{"formula": "alpha-quartz SiO2", "case": "nitrogen-for-oxygen substitution (NO), doped with 5.56% nitrogen", "xc": "PBEsol", "net spin magnetic moment per cell [μ_B]": 1}
{"formula": "ZnHgSTe", "sg": "Pmm2", "case": "Sb substituting for Te, 1 in 8", "xc": "HSEsol", "remark": "doubtful: a missing or small moment may come from starting with too little spin, or none", "net spin magnetic moment per cell [μ_B]": 0.000, "largest local magnetic moment (spin contribution) [μ_B]": 0.000}
{"formula": "zinc-blende ZnS", "sg": "F-43m", "case": "In substituting for Zn, 1 in 16", "xc": "PBE", "net spin magnetic moment per cell [μ_B]": 0.926, "largest local magnetic moment (spin contribution) [μ_B]": 0.163}
{"formula": "NaZnAs", "sg": "P4/nmm", "case": "neutral As-on-Zn antisite, under +2.25% of biaxial strain in the (001) plane, 24-atom cell", "xc": "LDA", "remark": "doubtful", "net spin magnetic moment per cell [μ_B]": 0.378, "largest local magnetic moment (spin contribution) [μ_B]": 0.055}
{"formula": "MgCd2ZnTe4", "sg": "I-4", "case": "bismuth-for-tellurium substitution (BiTe), doped with 6.25% bismuth", "xc": "PBEsol", "remark": "doubtful", "net spin magnetic moment per cell [μ_B]": 1.002, "largest local magnetic moment (spin contribution) [μ_B]": 0.256}
{"formula": "LiBO2", "sg": "I-42d", "case": "cobalt-for-boron substitution (CoB), 1 of 8 replaced", "xc": "PBEsol", "net spin magnetic moment per cell [μ_B]": 4, "largest local magnetic moment (spin contribution) [μ_B]": 2.771}
{"formula": "monoclinic BiVO4", "case": "silicon-for-bismuth substitution (Si_Bi), 1 of 4 replaced", "xc": "PBEsol", "net spin magnetic moment per cell [μ_B]": 0.997, "largest local magnetic moment (spin contribution) [μ_B]": 0.646}
{"formula": "α-PbO2-type SnO2", "case": "gallium-for-tin substitution (GaSn), 1 of 8 replaced", "xc": "PBE", "net spin magnetic moment per cell [μ_B]": 1, "largest local magnetic moment (spin contribution) [μ_B]": 0.282}